triclinic YZr4O9 (space group P1, #1), P = 2.5 GPa by r2SCAN → lowest optical phonon at the zone centre (negative if imaginary) 99.72 cm⁻¹
monoclinic WAlO4 (space group C2/m, #12), biaxially strained by -0.5% in the (010) plane by HSE06 → calculated band gap 2.34 eV
monoclinic KNa2POS3 (space group Cm, #8), +4.5% biaxial strain in (001), no Poisson relaxation by r2SCAN (remark: without LO-TO splitting) → top optical phonon 1018 cm-1
trigonal Ge2As2Te5 (space group P-3m1, #164) by LDA → calculated smallest direct gap 0.302 eV